DFT results

Within PET-OMat-S (machine-learned potential), YScO$_3$ [No. 156] (remark: doubtful: the cell is unstable against strain in DFT) is found to have an elastic constant C$_{11}$ of 241.1 GPa, an elastic constant C$_{12}$ of 148.1 GPa, an elastic constant C$_{13}$ of 90.72 GPa, an elastic constant C$_{33}$ of 149.6 GPa and an elastic constant C$_{44}$ of 68.75 GPa. Within SevenNet-0 (machine-learned potential), CuAsF$_4$ [No. 166] is found to have an elastic constant C$_{11}$ of 132.2 GPa, an elastic constant C$_{12}$ of 105.2 GPa, an elastic constant C$_{13}$ of 76.59 GPa, an elastic constant C$_{33}$ of 117.3 GPa and an elastic constant C$_{44}$ of -9.19 GPa. Within EAM (force field), B2 PdAl is found to have an elastic constant C$_{11}$ of 51.13 GPa, an elastic constant C$_{12}$ of 95.93 GPa and an elastic constant C$_{44}$ of 42.91 GPa. Li2YInO4 [I-4m2] was studied in r²SCAN (remark: doubtful: the cell is unstable against strain in DFT), where its elastic constant C$_{11}$ equals -32.76 GPa, its elastic constant C$_{12}$ equals 395.4 GPa, its elastic constant C$_{13}$ equals 76.40 GPa, its elastic constant C$_{33}$ equals 71.62 GPa and its elastic constant C$_{44}$ equals 66.40 GPa.